DFT results

formula & system & method & work function [eV] & observed \\
\hline
(100)-oriented α-Ga surface & Ga-terminated, with Ga beneath & DFT (r2SCAN) & 4.5 & Ga (Cmce): work function = 4.32 eV (polycrystal, photoelectric effect) \\